{"compound": "LaCu3Sb2", "space_group": "P21/m", "method": "r²SCAN+rVV10", "formation energy per atom [eV atom⁻¹]": -0.55}
{"compound": "Sr2VO4F", "space_group": "C2/c, no. 15", "method": "r2SCAN", "formation energy per atom [eV atom⁻¹]": -3.33}
{"compound": "NiHf2O5", "space_group": "Cc, no. 9", "method": "r²SCAN+U", "formation energy per atom [eV atom⁻¹]": -3.15}
{"compound": "AlSn2Bi", "space_group": "Pmm2, no. 25", "method": "r²SCAN+rVV10", "formation energy per atom [eV atom⁻¹]": 0.19}
{"compound": "Tl2TiO5", "space_group": "Pnma, no. 62", "method": "r²SCAN+U+rVV10", "formation energy per atom [eV atom⁻¹]": -1.72}
{"compound": "Ta3Al3Bi4", "space_group": "I-43d, no. 220", "method": "r²SCAN+rVV10", "formation energy per atom [eV atom⁻¹]": 0.77}
{"compound": "Sc2MoN", "space_group": "Pmm2, no. 25", "method": "r2SCAN", "formation energy per atom [eV atom⁻¹]": -1.08}
{"compound": "Sr2ZnI6", "space_group": "P-1, no. 2", "method": "r2SCAN", "formation energy per atom [eV atom⁻¹]": -1.53}
{"compound": "Zn3InN3", "space_group": "I41/amd, no. 141", "method": "r2SCAN", "formation energy per atom [eV atom⁻¹]": -0.04}
{"compound": "Cr5C2Se", "space_group": "Cmmm, no. 65", "method": "r2SCAN", "formation energy per atom [eV atom⁻¹]": -0.07}
{"compound": "CuMg3SbF5", "space_group": "Pmn21, no. 31", "method": "r²SCAN+rVV10", "formation energy per atom [eV atom⁻¹]": -2.88}
{"compound": "Sr3RuSb3", "space_group": "P3m1, no. 156", "method": "r2SCAN", "formation energy per atom [eV atom⁻¹]": -0.92}